With r2SCAN-L, we obtain for Cu3O in P-31m, No. 162 (under 3 GPa pressure) an average DOS within approximately ±0.2 eV of the Fermi level of 0.224 states/eV per atom.
Calculations on CaZn2GaSi in I-4m2, No. 119 with GAM yield an average DOS within approximately ±0.2 eV of the Fermi level of 0.177 states/eV per atom.
With HSE06, we obtain for Ti3Mo3Ge2Si in P-62m, No. 189 ([0001] axis strained uniaxially by +2%) an average DOS within approximately ±0.2 eV of the Fermi level of 0.579 states/eV per atom, a strain-induced change in total energy of 4.181 meV/atom and a uniaxial stress (+ tensile, − compressive) of 4.439 GPa.
Calculations on SrCaZn2Sn2 in P3m1, No. 156 with HSE12s (remark: doubtful: it relaxed to a cell whose proportions differ from the given one's by over 8%) yield an average DOS within approximately ±0.2 eV of the Fermi level of 0.098 states/eV per atom.
With rSCAN, we obtain for Ir2ZnGe in Fm-3m, No. 225 an average DOS within approximately ±0.2 eV of the Fermi level of 0.375 states/eV per atom and a mean Fermi speed of 3.605 10⁵ m/s.
Calculations on Ti3In in I4/mmm, No. 139 ([001] axis strained uniaxially by -1%) with HSE06 yield an average DOS within approximately ±0.2 eV of the Fermi level of 0.559 states/eV per atom, a mean Fermi speed of 3.848 10⁵ m/s, a strain-induced change in total energy of 0.995 meV/atom and a uniaxial stress (+ tensile, − compressive) of -1.556 GPa.
Calculations on LuScGe2 in Amm2, No. 38 with TPSS yield an average DOS within approximately ±0.2 eV of the Fermi level of 0.447 states/eV per atom and a mean Fermi speed of 5.077 10⁵ m/s.
Calculations on W2Nb2Si3Ge in Pm with GGA-PBEsol yield an average DOS within approximately ±0.2 eV of the Fermi level of 0.479 states/eV per atom, a polycrystalline shear modulus in the Voigt-Reuss-Hill approximation of 56.27 GPa, a polycrystalline Young's modulus (Hill) of 153.9 GPa, a Poisson's ratio (Hill) of 0.367, a longitudinal wave velocity of the polycrystalline aggregate of 5.293 km s⁻¹ and a polycrystalline transverse sound velocity of 2.424 km s⁻¹.
With LAK, we obtain for PtCu2Al in F-43m, No. 216 an average DOS within approximately ±0.2 eV of the Fermi level of 0.310 states/eV per atom and a mean Fermi speed of 10.44 10⁵ m/s.
With HSE12, we obtain for Rh2B in Pnnm, No. 58 an average DOS within approximately ±0.2 eV of the Fermi level of 0.425 states/eV per atom.
With GGA-PBEsol, we obtain for Ti3TaZn2 in P-3m1, No. 164 an average DOS within approximately ±0.2 eV of the Fermi level of 1.241 states/eV per atom, a polycrystalline shear modulus in the Voigt-Reuss-Hill approximation of 56.79 GPa, a polycrystalline Young's modulus (Hill) of 149.7 GPa, a C11 of 218.7 GPa, a C12 of 119.5 GPa and a C13 of 76.47 GPa.
Calculations on Nb2SnS3Se3 in P3m1, No. 156 with HSE06+D3(BJ) yield an average DOS within approximately ±0.2 eV of the Fermi level of 0.361 states/eV per atom.
Calculations on body-centered cubic potassium metal (-1% (001) biaxial strain) with LDA yield an average DOS within approximately ±0.2 eV of the Fermi level of 0.664 states/eV per atom, a mean Fermi speed of 8.612 10⁵ m/s, a polarization-averaged intraband plasma energy of 4.703 eV, a Drude ħω_p (ab-plane component) of 4.705 eV, a Drude ħω_p (c-axis component) of 4.698 eV and a direction-averaged ρλ of 19.06 10⁻¹⁶ Ω m². In the lab, unstrained K (Im-3m) shows a plasma energy of 3.9 eV. In the lab, unstrained K (bcc, Im-3m) shows a plasma energy of 3.72 eV (optical).
With LAK, we obtain for MgLu3C in Pm-3m, No. 221 (same cell size and shape as MgY3C) an average DOS within approximately ±0.2 eV of the Fermi level of 0.724 states/eV per atom.
Calculations on WPt2Ni in I-4m2, No. 119 with r²SCAN yield an average DOS within approximately ±0.2 eV of the Fermi level of 0.612 states/eV per atom, a mean Fermi speed of 4.191 10⁵ m/s, a polarization-averaged intraband plasma energy of 4.841 eV, a Drude ħω_p (ab-plane component) of 5.492 eV, a Drude ħω_p (c-axis component) of 3.159 eV and a direction-averaged ρλ of 10.40 10⁻¹⁶ Ω m².
Calculations on Ag2In in Cmcm, No. 63 (+0.75% (001) biaxial strain) with GGA-PBEsol yield an average DOS within approximately ±0.2 eV of the Fermi level of 0.268 states/eV per atom, a strain-induced change in total energy of 0.856 meV/atom and an avg. in-plane stress (+ = tension) of 0.962 GPa.